| Formula | Functional | γ_int [J/m2] |
|---|---|---|
| Si(110)–MoSi₂ interface, with segregated Se | r2SCAN | 1.64 |
| Bi on Ga2AsP(001) | r2SCAN | 0.72 |
| Au on AlN(000-1) | r2SCAN | 1.77 |
| ZnO(0001̄)–RhSb interface | r2SCAN | 1.37 |
| ScPd2Ga on CdS(0001) | r2SCAN | -1.23 |
| SiGe(001)–TiRe interface | r2SCAN | 0.39 |
| 3C-SiC(110)–TiGa₃ interface | r2SCAN | 2.27 |
| ScRh on 4H-SiC(000-1) | r2SCAN | 1.52 |